Calculated properties

According to RPBE, Ti at the Σ = 9 (114)[1-10] symmetric tilt grain boundary in fcc Rh (solute concentration per unit boundary area: 0.82 nm⁻²) (remark: the same calculation in r2SCAN missed its lab check) has a strongest-binding-site segregation energy, relative to the most stable site in bulk Rh (negative if bound) of -0.28 eV. At the ωB97M-V/SMD//B3LYP-D4 with no outer waters level, aqueous [In(CN)(H2O)5]²⁺ (octahedral, singlet, ligand bound by 1 C; ligand, in any protonation state: cyanide) shows an In–C(ligand) WBI of 0.66, a lowest In–O(H2O) WBI of 0.29 and a largest In–water Wiberg bond order of 0.30. At the LAK on r²SCAN geometries level, an In atom (bonded to 6 O; 3.82 Å from the defect) at an O vacancy with one H 2.8 Å away (charge -1; as H on metal; the missing O was bonded to 3 Ga; the metals nearest to the vacant site are Ga at 1.5 Å, Ga at 1.7 Å, Ga at 2.2 Å, Ga at 3.2 Å and Ga at 3.3 Å) in amorphous In-Ga oxide (In:Ga = 1:5) (remark: such values missed their lab check, which had only other elements; a learned potential made the glass; metals trap two of the electrons, and in HSE06 such forms are almost never as stable as charge +1) shows a QCC C_Q for In-115 of 112 MHz. According to r²SCAN+rVV10, γ-InSe (R3m) with 6.25 % of the In atoms substituted by Ge, i.e. 1.1×10²¹ Ge per cm³ (bulk layered crystal, periodic array of neutral dopants, site beside 3 Se and 1 In (in its layer's upper half, along z), at the undoped r2SCAN+rVV10 lattice, a competing form, moved to the site beside 3 Se and 1 In (in its layer's lower half, along z), site symmetry 3m) (remark: not checked against measurements) has an excess energy over the preferred structure with the dopant on a site of 3m symmetry of 0.01 eV, a mean bond distance between the germanium atom and its first neighbours of 2.616 angstrom, a shortest bond length around Ge of 2.546 angstrom, a longest bond length around Ge of 2.826 angstrom and a deviation of the germanium position from the ideal site of 0.16 angstrom. At the r²SCAN+rVV10 level, the band of the bend of OH bonded to two Zn (the higher in wavenumber of 2 such; one mode per cell) at the reacting site before the step O-H* + O-WF5* → (O)2WF4* + HF (earlier: WF6 binds at O-H and loses F as HF) on a-InGaZnO4 terminated by OH at an areal density of 6.9 nm⁻² (1.2 nm² supercell) (remark: such values missed their lab check in r2SCAN+rVV10; one small patch, and a learned potential made the glass) shows a harmonic vibrational wavenumber ν̃ of 893 cm-1 and a harmonic frequency of the deuterated isotopologue (D replacing H) of 670 cm-1. According to a mean-field microkinetic model on rev-vdW-DF2 (worse than guessing on published processes), thermal ALD of MoSi2 on Si-terminated tetragonal MoSi2(112) from Mo(N(CH3)2)4, then SiCl4, then H2 (doses: 10 Pa for 2 s then 100 Pa for 10 s then 100 Pa for 10 s, with 5 s purges) (remark: this model missed its lab check; growth from the precursor alone may be false; the model has no sink for the precursor's carbon, so any that stays limits growth; unlimited, CVD-like growth from an endless supply of gas, off the film's composition, with solid Mo2C favoured) has a net growth per cycle of molybdenum at a deposition temperature of 400 °C of 11000 atoms/nm² and a net growth per cycle of silicon at a deposition temperature of 400 °C of 0.29 atoms/nm². At the r²SCAN+rVV10 level, a freestanding ZnO thin film with (0001) orientation and 7 cation layers derived from the wurtzite structure (P63mc) (2×2 cell, with 2 × (OH⁻ added on the positive face and H⁺ added on the negative face), doped with 1 In for Zn and 1 N for O per 36 Å² cell, dopants in the middle layers) (remark: not checked against measurements) shows a mean In ECoN of 3.9, an average In bond length of 2.063 angstrom, an average atoms-in-molecules (AIM) charge on indium of 1.70 e, a mean cation-only coordination number of N of 4, an average N bond length of 1.940 angstrom and an average atoms-in-molecules (AIM) charge on nitrogen of -1.48 e. At the r²SCAN+rVV10 level, the band of the antisymmetric deformation of CH3 bonded to N (mixed with the umbrella of CH3 bonded to N; 15 modes per cell) at the reacting site after the step Hf(NMe2)4 → Hf(NMe2)3* + NMe2* on Al(111) (clean) (1.1 nm² supercell) (remark: such values missed their lab check in r2SCAN+rVV10; the product may have lower forms) shows a harmonic vibrational frequency (intensity-weighted average) of 1482 cm-1 and a harmonic frequency of the deuterated isotopologue (D replacing H) of 1065 cm-1. At the hybrid DFT (HSE06) level, an O vacancy near the interface of orthorhombic Hf0.5Zr0.5O2(100) on amorphous Al2O3 (0.1 Å into the orthorhombic Hf0.5Zr0.5O2 from interface 2, at a site bonded to 1 Al + 1 Hf + 1 Zr) (remark: one site in one model; this method missed its lab check) shows an Et − EV (+2/0, o-Hf0.5Zr0.5O2) of 4.29 eV, a (+2/0) defect level below EC of o-Hf0.5Zr0.5O2 of 1.27 eV, a (+2/0) charge transition level above the a-Al2O3 VBM of 3.82 eV and a thermodynamic transition level (+2/0), energy below the conduction band minimum of amorphous Al2O3 of 1.62 eV. According to DFT (r2SCAN), Re on Mg's site in MgO (space group Fm-3m) (net spin 3 μB at charge +2 and 2 μB at charge +1) (remark: such values missed their lab check) has a relaxation energy in charge state +2, from the equilibrium geometry of charge state +1 of 1.18 eV, a mean number of phonons emitted (Huang–Rhys factor) on relaxing in charge state +2 from the charge +1 geometry of 15, an effective vibrational energy ħΩ of the charge +2 state along the +2/+1 configuration coordinate of 78 meV, a relaxation energy in charge state +1, from the equilibrium geometry of charge state +2 of 1.17 eV, a mean number of phonons emitted (Huang–Rhys factor) on relaxing in charge state +1 from the charge +2 geometry of 15 and an effective vibrational energy ħΩ of the charge +1 state along the +2/+1 configuration coordinate of 76 meV. According to rev-vdW-DF2, the reaction Hf(NH3)Cp2Cl* → HfCp2Cl* + NH3* on Hf/N-terminated HfN(100) (remark: this method puts whole depositions too far uphill) has a ΔE_rxn (species adsorbed separately) of -1.48 eV. According to DD-PBE0 on HSE06 geometries, N on Ga's site in wurtzite GaN (space group P63mc) (charge -2, spin 1, about C1 symmetry, nucleus: Ga with 4 N at 1.91 to 1.95 Å, 4.51 Å from the atom with the most spin) (remark: the state is in doubt; the ground state is unsure; the isotropic part lacks core polarization) has an A_iso(⁶⁹Ga) of 8.10 MHz and a b(⁶⁹Ga) (axial hf term, A∥ = a + 2b) of 0.75 MHz. At the DFT (r2SCAN) level, In diffusion via vacancies in hexagonal tungsten carbide (space group P-6m2, No. 187) (substituting for W, as a complex with a vacant W site) shows a Q_Bader(In), lowest-energy state of 1.12 e, a magnetic moment of In in the lowest-energy state of 0 μ_B, a defect-induced volume change upon relaxation, lowest-energy state of 3.7 Å³, a nearest indium-carbon separation in the lowest-energy state of 2.31 angstrom and a nearest indium-tungsten separation in the lowest-energy state of 2.94 angstrom. At the r²SCAN + T-matrix and Boltzmann transport level, La on C's site in 4H-SiC (space group P63mc) (4H polytype, hexagonal (h) C site, charge +3, La relaxed off the site, no free-carrier scattering, averaged over directions) (remark: this method missed its lab check on dopants that give free carriers; the defect's scattering is probably a little low) shows a defect concentration for a 10% reduction in lattice thermal conductivity at 300 K of 1e+18 cm⁻³ and a defect concentration for a 50% reduction in lattice thermal conductivity at 300 K of 1.8e+19 cm⁻³. At the DFT (r2SCAN) level, Zn at an Ru site in a-Ru50Ti50 (site-averaged) (remark: this method missed its lab check; a learned potential made the glass; sites were chosen for an easy hop of the host's atom) shows a vacancy-hop activation energy relative to Ru self-diffusion (migration barrier difference minus binding energy) of -0.15 eV. According to r²SCAN-D4/SMD//B3LYP-D4 with no outer waters and a literature proton hydration energy, the aqueous equilibrium [Sc(HSO4)(H2O)6]²⁺ ⇌ [Sc(SO4)(H2O)5]⁺ + H2O + H⁺ (ligand, in any protonation state: sulfate) (remark: the same calculation in ωB97M-V/SMD missed its lab check; the method's mean absolute error on like measurements is 4.0 log units) has an acid dissociation constant (pKa) at 25 °C of -9.4. According to harmonic transition-state theory on r²SCAN+rVV10//rev-vdW-DF2, the reaction AlH(CH3)2* → Al(CH3)2* + H* on Al-terminated Al3Ta(110) precovered with 8.6 CH3 per nm² (1.4 nm² cell) (remark: the same calculation in rev-vdW-DF2 missed its lab check on clean surfaces' barriers; an adsorbed state may be short-lived; the layer has a lower arrangement that the search missed; the layer rearranges into a higher form than its reference, and a lower one may exist) has a lg(k_fwd/s⁻¹) at 200 °C of -3.4, a lg(k_fwd/s⁻¹) at 300 °C of -1.0 and a lg(k_fwd/s⁻¹) at 400 °C of 0.7. At the DFT (PBEsol) level, the band of the Si-N stretch of NH2 bonded to Si (mixed with the motion of the slab's own bonds; 2 modes per cell) at the reacting site after the step N-H* + Ru(EtCp)(dmpd) → N-Ru(EtCp)* + Hdmpd (dmpd = 2,4-dimethylpentadienyl) on (0001) surface of β-Si3N4 bearing 6.0 NH2 and 6.0 NH per square nanometer (1.5 nm² supercell) (remark: such values missed their lab check in r2SCAN+rVV10; the product may have lower forms) shows a harmonic vibrational frequency (intensity-weighted average) of 851 cm-1. According to ωB97X-D3(BJ), gaseous VH(NHMe)3 (name: hydridotris(methylamido)vanadium) has a largest angle subtended at V by two N atoms of 118 °. According to optB88-vdW//rev-vdW-DF2, the reaction SiH2CH3* → SiHCH3* + H* on Si-terminated ZrSi2(021) (axes c < a < b) (remark: not checked against measurements) has a ΔE_rxn (species adsorbed separately) of -0.19 eV. According to hybrid DFT (HSE06), the Cr_Al defect in cubic ordered In0.25Al0.75As (space group P-43m, No. 215) (atomically ordered alloy) (remark: this method missed its lab check on levels) has a free-to-bound emission linewidth at 300 K (electron capture in charge state 0) of 0.24 eV. At the LAK on r²SCAN geometries level, a Ga atom (bonded to 4 O; 3.85 Å from the defect) at an O vacancy (charge 0; the missing O was bonded to 2 Ga and 1 Zn; nearest metals Ga at 1.7 Å, Zn at 1.7 Å, Ga at 2.4 Å, Ga at 3.2 Å and Ga at 3.5 Å) in Ga-Zn-O in the amorphous phase (Ga:Zn at. ratio 2:1) (remark: such values missed their lab check; a learned potential made the glass) shows a quadrupole interaction constant C_Q of the ⁷¹Ga nucleus of -11.6 MHz. At the DFT (r2SCAN) level, an O atom (bonded to 3 Ga; 3.17 Å from the defect) at interstitial H (charge -1; as H on metal; nearest metals Ga at 1.5 Å, Zn at 2.2 Å, Ga at 2.7 Å, Ga at 3.0 Å and Ga at 3.3 Å) in Ga-Zn-O in the amorphous phase (Ga:Zn at. ratio 5:1) (remark: not checked against measurements; a learned potential made the glass; usually not the lowest form at this charge; includes a lasting rearrangement of the glass; without the cell's charged background, about 0.2 eV higher per unit of positive charge; with the core hole its sign may differ) shows an initial-state contribution to the O 1s binding energy shift from the average over O atoms in the defect-free film of -0.24 eV and an O 1s binding energy shift in the initial-state approximation, relative to the same atom without the defect of 0.01 eV. At the PBEsol ΔSCF on r²SCAN+rVV10 geometries level, a Cl atom (in Cl5Ta; bonded to Ta, and to Si of the surface) of reacted TaCl5 (inserted into a surface Si-O bond) on dried amorphous SiO2, with strained, exposed Si and 1.4 free OH per nm² (coverage 0.69 per nm²) (remark: not checked against measurements; one small patch, and a learned potential made the glass; the surface is metastable, as it has a lower form; other products may be lower) shows an EB(Cl 2p3/2) minus mean EB of the 5 Cl bonded to Ta in gaseous TaCl5 of 0.11 eV.